* wurtzite BeO (P6<sub>3</sub>mc), O vacancy, net spin 1 μB at charge -3 and 0 μB at charge -4, in a metastable form at charge -3: HSE (remark: one charge is never the lowest (negative U); the same atoms are lower as another defect; an unsure charge correction) mass-weighted displacement ΔQ between the charge states (-3/-4) 2.56 amu^½ Å, largest displacement of an atom between the charge states (-3/-4) 0.72 Å
* hexagonal La<sub>2</sub>O<sub>3</sub>, C substitutional on O, net spin 1 μB at charge +5 and 0 μB at charge +4, in a metastable form at charge +5: HISS (remark: it has rearranged away from the named sites; one charge is never the lowest (negative U); an unsure charge correction) mass-weighted displacement ΔQ between the charge states (+5/+4) 3.49 amu^½ Å, largest displacement of an atom between the charge states (+5/+4) 0.20 Å
* α-cristobalite SiO<sub>2</sub>(101) with 4.9 single Si-OH groups per nm², etch step (*O)3Si(OH) + HF(g) + NH3(g) → (*O)3SiF + H2O(g) + NH3(g) (HF replacing OH, with NH3 as the proton's relay), 1.63 nm² cell: r2SCAN+rVV10 (remark: other bonds change too; the saddle covers only a later part of the step) zero-point correction to the activation barrier (from the adsorbed state) -0.05 eV
* TaH<sub>2</sub>F<sub>3</sub> + SiH<sub>4</sub> → TaH<sub>3</sub>F<sub>2</sub> + SiH<sub>3</sub>F (gas-phase ligand exchange): ωB97M-V//ωB97X-D3(BJ) (remark: not checked against measurements) reaction enthalpy at 298 K 43.9 kJ/mol, Gibbs energy of reaction at 100 °C and 1 bar 38.3 kJ/mol, Gibbs energy of reaction at 200 °C and 1 bar 36.7 kJ/mol, Gibbs energy of reaction at 300 °C and 1 bar 35.2 kJ/mol, Gibbs energy of reaction at 400 °C and 1 bar 33.6 kJ/mol
* γ-InSe (R3m) with 6.25 % of the Se atoms substituted by Cl, i.e. 1.1×10²¹ Cl per cm³, bulk layered crystal, periodic array of neutral dopants, site beside 3 In (in its layer's upper half, along z), at the undoped r2SCAN+rVV10 lattice, no spin-orbit coupling: r2SCAN on r2SCAN+rVV10 geometries (remark: not checked against measurements) shift of the valence band edge on doping (aligned at the host's cores) -0.130 eV, spectral weight kept by the valence band edge 94 %, share of the valence band edge on Cl 2.9 %, shift of the conduction band edge on doping (aligned at the host's cores) -0.249 eV, spectral weight kept by the conduction band edge 68 %, share of the conduction band edge on Cl 8.0 %
* H-passivated Si(111) (one H per top Si) after 5.2 per nm² of H-to-Cl exchange, one impact of a neutral 50 eV Ar atom, incident along the normal, on a line that passes 1.16 Å from Cl 2.0 Å above the top and 1.16 Å from Si 0.1 Å below the top, slab at 0 K, at the moment of the greatest force on the projectile: r2SCAN+rVV10 on r2SCAN geometries (remark: not checked against measurements; one trajectory, not a mean) potential energy (relative to the slab at rest and the projectile far away) 13.29 eV
* CW (P-6m2), F trapped at a vacancy of W, F next to 2 W and 6 C, including the vacancy's formation, F taken from F2 gas, removed W referred to the pure element: r2SCAN+rVV10 on rescaled r2SCAN geometries (remark: not checked against measurements) solution energy (without zero-point energy) 5.38 eV, solution energy (with zero-point energy from r2SCAN) 5.44 eV
* MgCl2(10-14), reaction Mg(SCH3)2* → Mg vacancy + Mg(SCH3)2(g) at a top Mg atom (originally bonded to 5 Cl), 1.56 nm² cell: r2SCAN+rVV10 (remark: not checked against measurements) desorption energy of the etch product 3.91 eV
* HfO<sub>2</sub>:Pr (Pca2₁, 18.8% cation-site substitution, 4.69% of O sites vacant for charge balance), stress-free, one quasi-random Hf26Pr6O61 cell, single domain, axis 1 the long one and 3 along the polarization as counted from fluorite: GGA-PBEsol (remark: not checked against measurements; the polar phase is strongly distorted) elastic constant C44 73 GPa, elastic constant C55 67 GPa, elastic constant C66 86 GPa
* otherwise unpassivated AlN(10-10) surface, reaction H2(g) + Cl* → H* + HCl(g) (exchange with a surface group; the molecule's H atom bonds to the surface group's Cl atom, and the rest of the molecule stays on the surface) at a surface Al atom, a neighbouring N bears H, 1.23 nm² cell: r2SCAN+rVV10 zero-point correction to the adsorption energy before reaction 0.14 eV, zero-point correction to the reaction energy (from the separated reactants to the separated products) 0.05 eV
* HBr/SnO<sub>2</sub>(110) (rutile, 4.7 molecules nm⁻² adsorbed on the clean surface), reaction HBr(g) → HBr(surface, split or whole), 1.29 nm² cell: rev-vdW-DF2//r2SCAN+rVV10 (remark: not checked against measurements; sensitive to the slab's thickness) mean reaction energy (from zero up to this coverage) -1.88 eV, mean reaction energy (from 3.1 per nm² up to this coverage) -1.39 eV
* 1T-HfS<sub>2</sub> (P-3m1), Na substitutional on Hf: HSE transition level above valence band (+1/-3) 0.55 eV, transition level below conduction band (+1/-3) 1.31 eV